Within r2SCAN on HSE06 geometries, a substitutional Hg impurity at the Ga site (Hg_Ga) in gallium phosphide (charge 0, spin 1/2, about Cs symmetry, nucleus: P with 4 Ga at 2.35 to 2.37 Å, 3.76 Å from the atom with the most spin) (remark: probably depends on the cell's size; sensitive to the k-mesh; the isotropic part lacks core polarization) is found to have an isotropic ³¹P hyperfine coupling a of 16.1 MHz and an axial ³¹P hyperfine coupling b (A∥ = a + 2b) of 10.9 MHz.